Computed values

When Cu₃NiSr₂Si₂ (112̄0) (P3m1) (10.2 Å film) is calculated with HSE06, the DOS within ~0.2 eV of EF is 0.318 states/eV per atom.
When Sb at the Si position (Sb_Si) in half-Heusler AlLiSi (1 in 16) is calculated with WC (remark: doubtful: it includes the strain energy of another functional's geometry), the ΔE_sub is 0.3 eV.
When Pt₂V₃Nb₃ (101̄0) (R32) (4.0 Å film) is calculated with r2SCAN, the workfunction is 3.8 eV.
We ran vdW-DF2 on Al₂GaPSb₂ (100) (Imm2) (10.5 Å film) (remark: doubtful: it includes the strain energy of another functional's geometry) and found that its surface formation energy is 0.5 J/m2.
We ran LDA on a neutral missing Ga atom (V_Ga) (next to 1 Ga, 2 S and 1 Se) in Ga₂In₂SSe₃ (Pm) (32-atom cell) (remark: doubtful) and found that its cell spin magnetic moment is 0.031 Bohr magnetons and its maximum spin magnetic moment on a single atom is 0.003 Bohr magnetons.
When Sb substituting for Ge in Ge2SnTe4 (P-1) (1 in 10) is calculated with r2SCAN, the DOS within ~0.4 eV of EF is 0.379 states/eV per atom.
We ran HSE06 on the (010) surface of Hf2ZrTiN2 (Amm2) (3.7 Å film) and found that its DOS within ~0.2 eV of EF is 0.664 states/eV per atom.
When neutral antisite Mg on the Zn sublattice (Mg_Zn) (site 2 of 5) in Zn₅CdMg₂O₈ (R3m) (48-atom cell, from the pure elements) is calculated with HSE06, the defect formation energy is -2.3 eV.